Formula, Symmetry, System, Theory, Result
Ni2AsPO8, Imm2, -, PBEsol+SOC, total magnetic moment per atom 0.2 Bohr magnetons per atom
1T-VS2, P-3m1, "Sb substituting for S, 1 in 18", rVV10, density of states within about 0.4 eV of the Fermi energy 0.632 states/eV per atom; spin polarisation of the electronic states near the Fermi level 1.81 %; maximum local spin moment 0.898 μ_B
ScSb3Se4Te2, No. 6, -, r²SCAN+D3(BJ), heat of formation -0.6 eV per atom
Zr2HfS2Te3Se, No. 8, -, rVV10, heat of formation -1.2 eV per atom